Task: estimate the r2SCAN result for TiMoSe2S2 (space group P-6m2) (ε_biax = -3% in the (0001) plane, all other strains zero).
Answer: density of states within about 0.2 eV of the Fermi energy 0.210 states/eV per atom

Q: What does r2SCAN give for MnFe2Pt (space group Pmm2) (+1% biaxial strain in the (100) plane)?
A: The net magnetic moment μ is 2.5 μB per atom.

Task: estimate the LDA result for SiSn (space group I-4m2).
Answer: density of states within about 0.2 eV of the Fermi energy 0.402 states/eV per atom and avg. Fermi velocity vF 12.48 10⁵ m/s

Q: What does revTPSS give for LiBiO3 (space group R-3c)?
A: The heat of formation is -1.2 eV atom⁻¹.